amorphous indium gallium oxide with an atomic In:Ga ratio of 2:1, In atom (bonded to 5 O at 2.06 to 2.22 Å), pristine, quenched model 6; r2SCAN (remark: such values missed their lab check, which had only other elements; a learned potential made the glass; the sign means little, as η is near 1); C_Q (e²qQ/h) of ¹¹⁵In -179 MHz; asymmetry parameter η of the electric field gradient tensor 0.93
amorphous indium zinc oxide with an atomic In:Zn ratio of 5:1, In atom (bonded to 5 O; 3.63 Å from the defect) at interstitial H (charge -1; as a hydroxyl; nearest metals In at 2.6 Å, In at 3.0 Å, In at 3.0 Å, In at 3.3 Å and In at 3.3 Å); HSE06 on r2SCAN geometries (remark: such values missed their lab check, which had only other elements; a learned potential made the glass; the structure isn't a minimum in HSE06; it may ionize in a larger cell; metals trap two of the electrons, and in HSE06 such forms are almost never as stable as charge +1; includes a lasting rearrangement of the glass); C_Q (e²qQ/h) of ¹¹⁵In 233 MHz